Simulation summary

Within ωB97M-V with measured sublimation enthalpies and rev-vdW-DF2's formation energy of the solid, the reaction Mo(N(CH3)2)4(g) + 2 SiH3CH3(g) → MoSi2(s) + 4 CH3NCH2(g) + 4 H2(g) + 2 CH4(g) (remark: this method missed its lab check) is found to have an enthalpy change of the reaction at 298 K of -0.19 eV.